First-principles data

* the aqueous cleavage of the Si-Si bond of SiH(OH)-SiH2 in the ring SiH(OH)(SiH2)3 (a cluster model of amorphous silicon) by HF2⁻, 3 further explicit waters, etchant at 1 mol/L, associative path: ωB97M-V/SMD//B3LYP-D4 (remark: this method missed its lab check; the change with temperature is unreliable) largest free energy barrier at 80 °C measured from the reactants or any preceding minimum 54.3 kJ/mol, log10 k (Eyring, per bond, k in s⁻¹, 80 °C, 1 M etchant) 4.8
* cleavage of the Hf–O bond by aqueous F⁻ in the Hf(OH)3-OHf(OH)3 cluster model of HfO2, 1 further explicit water, etchant at 1 mol/L, a path on which the metal first binds the new group: ωB97M-V/SMD//B3LYP-D4 (remark: this method missed its lab check; the change with temperature is unreliable; the metal has fewer neighbors than in many solids, so may react far more easily than its film; the metal may hold too few waters; with so few waters the separated reactants lie too high, so the etchant seems too reactive; ωB97M-V's barriers on metals are below measured ones; forms with a further bridge, which can be much lower, were left out) largest free energy barrier at 80 °C measured from the reactants or any preceding minimum 65.3 kJ/mol, log10 k (Eyring, per bond, k in s⁻¹, 80 °C, 1 M etchant) 3.2
* aqueous cleavage of the Si-N bond of SiF3-NHSiH3 (a cluster model of silicon nitride) by water (helped by acetic acid), with 3 extra explicit water molecules and 1 M etchant, via an associative route: ωB97M-V/SMD//B3LYP-D4 (remark: this method missed its lab check; the change with temperature is unreliable; ωB97M-V's Si-N barriers are far below those from measured etch rates) largest free energy barrier at 80 °C measured from the reactants or any preceding minimum 36.7 kJ/mol, log10 k (Eyring, per bond, k in s⁻¹, 80 °C, 1 M etchant) 7.4
* the aqueous cleavage of the Ga-P bond of Ga(OH)2(H2O)-PH2 (a cluster model of GaP) by water, 2 further explicit waters, in pure water, hydrolysis: ωB97M-V/SMD//B3LYP-D4 (remark: this method missed its lab check; the change with temperature is unreliable; the metal has fewer neighbors than in many solids, so may react far more easily than its film; the metal may hold too few waters; ωB97M-V's barriers on metals are below measured ones) largest free energy barrier at 80 °C measured from the reactants or any preceding minimum 79.9 kJ/mol, base-10 logarithm of the per-bond Eyring rate (s⁻¹) in neat water at 80 °C 1.0, largest free energy barrier at 160 °C measured from the reactants or any preceding minimum 95.1 kJ/mol, base-10 logarithm of the per-bond Eyring rate (s⁻¹) in neat water at 160 °C 1.5
* Cl2-induced oxidation in water of the In–P linkage in an In(OH)2(H2O)–PH2 cluster representing InP, 1 M etchant, +3 explicit H2O, multi-step oxidation: ωB97M-V/SMD//B3LYP-D4 (remark: this method missed its lab check; the change with temperature is unreliable; rough, as its top isn't a saddle; the metal has fewer neighbors than in many solids, so may react far more easily than its film; the metal may hold too few waters; ωB97M-V's barriers on metals are below measured ones) largest free energy barrier at 80 °C measured from the reactants or any preceding minimum 20.0 kJ/mol, log10 k (Eyring, per bond, k in s⁻¹, 80 °C, 1 M etchant) 9.9
* cleavage of the Si–O bond by aqueous F⁻ in the Si(OH)F2-OSiH3 cluster model of SiO2, with 6 extra explicit water molecules and 1 M etchant, via an associative route: ωB97M-V/SMD//B3LYP-D4 (remark: this method missed its lab check; the change with temperature is unreliable) largest free energy barrier at 80 °C measured from the reactants or any preceding minimum 53.5 kJ/mol, log10 k (Eyring, per bond, k in s⁻¹, 80 °C, 1 M etchant) 5.0
* HF2⁻-mediated Si–O bond scission in the SiO2 model cluster Si(OSiH3)2Cl-OSiH3 in water, with 3 extra explicit water molecules and 1 M etchant, via an associative route: ωB97M-V/SMD//B3LYP-D4 (remark: this method missed its lab check; the change with temperature is unreliable) largest free energy barrier at 80 °C measured from the reactants or any preceding minimum 55.0 kJ/mol, log10 k (Eyring, per bond, k in s⁻¹, 80 °C, 1 M etchant) 4.7
* the aqueous cleavage of the Sc-O bond of Sc(OH)F(H2O)-OSc(OH)2(H2O) (a cluster model of Sc2O3) by acid hydrolysis with H3O⁺, 3 further explicit waters, etchant at 1 mol/L, hydrolysis: ωB97M-V/SMD//B3LYP-D4 (remark: this method missed its lab check; the change with temperature is unreliable; the metal has fewer neighbors than in many solids, so may react far more easily than its film; the metal may hold too few waters; ωB97M-V's barriers on metals are below measured ones; forms with a further bridge, which can be much lower, were left out) largest free energy barrier at 80 °C measured from the reactants or any preceding minimum 62.1 kJ/mol, log10 k (Eyring, per bond, k in s⁻¹, 80 °C, 1 M etchant) 3.7, largest free energy barrier at 160 °C measured from the reactants or any preceding minimum 64.9 kJ/mol, log10 k (Eyring, per bond, k in s⁻¹, 160 °C, 1 M etchant) 5.1
* aqueous cleavage of the Si-H bond of Si(OSiH3)(SiH3)2-H (a cluster model of silicon's native oxide) by F⁻, with 3 extra explicit water molecules and 1 M etchant, via an associative route: ωB97M-V/SMD//B3LYP-D4 (remark: this method missed its lab check; the change with temperature is unreliable) largest free energy barrier at 80 °C measured from the reactants or any preceding minimum 99.5 kJ/mol, log10 k (Eyring, per bond, k in s⁻¹, 80 °C, 1 M etchant) -1.9
* the aqueous cleavage of the Ga-As bond of Ga(OH)2(H2O)-AsH2 (a cluster model of GaAs) by OH⁻, 3 further explicit waters, etchant at 1 mol/L, hydrolysis: ωB97M-V/SMD//B3LYP-D4 (remark: this method missed its lab check; the change with temperature is unreliable; the metal has fewer neighbors than in many solids, so may react far more easily than its film; the metal may hold too few waters; ωB97M-V's barriers on metals are below measured ones) largest free energy barrier at 80 °C measured from the reactants or any preceding minimum 82.7 kJ/mol, log10 k (Eyring, per bond, k in s⁻¹, 80 °C, 1 M etchant) 0.6
* Ga-As bond breaking by HCl(aq) in GaAs modeled as a GaCl2(H2O)-AsH2 cluster, with 3 extra waters treated explicitly, 1 mol L⁻¹ preassembled etchant, metal first coordinates the incoming group: ωB97M-V/SMD//B3LYP-D4 (remark: this method missed its lab check; the change with temperature is unreliable; the metal has fewer neighbors than in many solids, so may react far more easily than its film; the metal may hold too few waters; ωB97M-V's barriers on metals are below measured ones) largest free energy barrier at 80 °C measured from the reactants or any preceding minimum 52.7 kJ/mol, common logarithm of the transition-state theory (TST) rate per bond per second with 1 molar pre-associated etchant at 80 °C 5.1
* aqueous hydrolysis of the silicon model compound SiH2(OH)-SiH2OH at the Si-Si bond, associative pathway in pure water, 3 extra explicit H2O: ωB97M-V/SMD//B3LYP-D4 (remark: this method missed its lab check; the change with temperature is unreliable) largest free energy barrier at 80 °C measured from the reactants or any preceding minimum 117.1 kJ/mol, base-10 logarithm of the per-bond Eyring rate (s⁻¹) in neat water at 80 °C -4.4, largest free energy barrier at 160 °C measured from the reactants or any preceding minimum 130.9 kJ/mol, base-10 logarithm of the per-bond Eyring rate (s⁻¹) in neat water at 160 °C -2.8
* aqueous SiF3-OSi(OH)2F + HF + H3O⁺ reaction (Si–O cleavage, SiO2 cluster model), explicit solvation by 3 extra waters, 1 molar etchant in preassociated form, associative channel: ωB97M-V/SMD//B3LYP-D4 (remark: this method missed its lab check; the change with temperature is unreliable) largest free energy barrier at 80 °C measured from the reactants or any preceding minimum 53.4 kJ/mol, common logarithm of the transition-state theory (TST) rate per bond per second with 1 molar pre-associated etchant at 80 °C 5.0
* the aqueous cleavage of the Ge-H bond of Ge(GeH3)2(OH)-H (a cluster model of germanium) by HF2⁻, 3 further explicit waters, etchant at 1 mol/L, associative path: ωB97M-V/SMD//B3LYP-D4 (remark: this method missed its lab check; the change with temperature is unreliable; ωB97M-V's barriers for Ge and SiGe are far above those from measured etch rates) largest free energy barrier at 80 °C measured from the reactants or any preceding minimum 126.7 kJ/mol, log10 k (Eyring, per bond, k in s⁻¹, 80 °C, 1 M etchant) -5.9
* cleavage of the Si–O bond in Si(CH3)2(OH)-OH, a molecular model of low-k organosilicate glass, by the HF2⁻ ion in water, with 3 extra explicit water molecules and 1 M etchant, via an associative route: ωB97M-V/SMD//B3LYP-D4 (remark: this method missed its lab check; the change with temperature is unreliable) largest free energy barrier at 80 °C measured from the reactants or any preceding minimum 71.5 kJ/mol, log10 k (Eyring, per bond, k in s⁻¹, 80 °C, 1 M etchant) 2.3
* cleavage of the Si–H bond in the silicon cluster model Si(SiH3)3–H by NH3 in aqueous solution, reactants plus 3 explicit H2O, etchant conc. 1 M, direct non-adduct route: ωB97M-V/SMD//B3LYP-D4 (remark: this method missed its lab check; the change with temperature is unreliable) largest free energy barrier at 80 °C measured from the reactants or any preceding minimum 171.7 kJ/mol, log10 k (Eyring, per bond, k in s⁻¹, 80 °C, 1 M etchant) -12.5
* scission of the B–O bond in the borosilicate glass model cluster B(OH)F-OSi(OH)3 by aqueous OH⁻, with 3 extra explicit water molecules and 1 M etchant, via an associative route: ωB97M-V/SMD//B3LYP-D4 (remark: this method missed its lab check; the change with temperature is unreliable) largest free energy barrier at 80 °C measured from the reactants or any preceding minimum 63.7 kJ/mol, log10 k (Eyring, per bond, k in s⁻¹, 80 °C, 1 M etchant) 3.4
* aqueous-phase reaction of HF with Si(SiH3)F2-SiH3 (Si cluster model) that breaks the Si-Si bond, with 3 extra explicit water molecules and 1 M etchant, via an associative route: ωB97M-V/SMD//B3LYP-D4 (remark: this method missed its lab check; the change with temperature is unreliable) largest free energy barrier at 80 °C measured from the reactants or any preceding minimum 79.2 kJ/mol, log10 k (Eyring, per bond, k in s⁻¹, 80 °C, 1 M etchant) 1.2
* the aqueous cleavage of the Si-O bond of Si(OH)2F-OSiH3 (a cluster model of SiO2) by water (helped by F⁻), 3 further explicit waters, etchant at 1 mol/L, associative path: ωB97M-V/SMD//B3LYP-D4 (remark: this method missed its lab check; the change with temperature is unreliable) largest free energy barrier at 80 °C measured from the reactants or any preceding minimum 50.2 kJ/mol, log10 k (Eyring, per bond, k in s⁻¹, 80 °C, 1 M etchant) 5.4
* aqueous cleavage of the Ga-O bond of [Ga(H2O)5-OH2]³⁺ by water, water exchange in pure water, 3 additional explicit water molecules: ωB97M-V/SMD//B3LYP-D4 (remark: this method missed its lab check; the change with temperature is unreliable; continuum solvation is poor at so high a charge; ωB97M-V's barriers on metals are below measured ones) largest free energy barrier at 80 °C measured from the reactants or any preceding minimum 53.2 kJ/mol, base-10 logarithm of the per-bond Eyring rate (s⁻¹) in neat water at 80 °C 5.0, largest free energy barrier at 160 °C measured from the reactants or any preceding minimum 54.5 kJ/mol, base-10 logarithm of the per-bond Eyring rate (s⁻¹) in neat water at 160 °C 6.4
* aqueous oxidation of the Ge-Ge bond of GeH3-GeH3 (a cluster model of germanium) by H2O2, 3 extra explicit waters, c(etchant) = 1 mol/L, oxidation in one step: ωB97M-V/SMD//B3LYP-D4 (remark: this method missed its lab check; the change with temperature is unreliable; B3LYP-D4 and ωB97M-V disagree, so the saddle may be misplaced; probably too high, as this functional overestimates saddles with a long O-O bond; ωB97M-V's barriers for Ge and SiGe are far above those from measured etch rates) largest free energy barrier at 80 °C measured from the reactants or any preceding minimum 192.3 kJ/mol, log10 k (Eyring, per bond, k in s⁻¹, 80 °C, 1 M etchant) -15.6
* the aqueous oxidation of the Si-Si bond of Si(OSiH3)2(SiH3)-SiH3 (a cluster model of silicon under its native oxide) by peracetic acid, 3 further explicit waters, etchant at 1 mol/L, multistep oxidation: ωB97M-V/SMD//B3LYP-D4 (remark: this method missed its lab check; the change with temperature is unreliable) largest free energy barrier at 80 °C measured from the reactants or any preceding minimum 100.3 kJ/mol, log10 k (Eyring, per bond, k in s⁻¹, 80 °C, 1 M etchant) -2.0
* HOCl-induced oxidation in water of the Si–Ge linkage in a Si(GeH3)(OH)2–GeH3 cluster representing SiGe, 1 M etchant, +3 explicit H2O, multi-step oxidation: ωB97M-V/SMD//B3LYP-D4 (remark: this method missed its lab check; the change with temperature is unreliable; ωB97M-V's barriers for Ge and SiGe are far above those from measured etch rates) largest free energy barrier at 80 °C measured from the reactants or any preceding minimum 97.4 kJ/mol, log10 k (Eyring, per bond, k in s⁻¹, 80 °C, 1 M etchant) -1.5
* cleavage of the Si–C bond by aqueous F⁻ in the Si(NH2)3-CH2SiH3 cluster model of SiCN, with 3 extra explicit water molecules and 1 M etchant, via an associative route: ωB97M-V/SMD//B3LYP-D4 (remark: this method missed its lab check; the change with temperature is unreliable) largest free energy barrier at 80 °C measured from the reactants or any preceding minimum 155.8 kJ/mol, log10 k (Eyring, per bond, k in s⁻¹, 80 °C, 1 M etchant) -10.2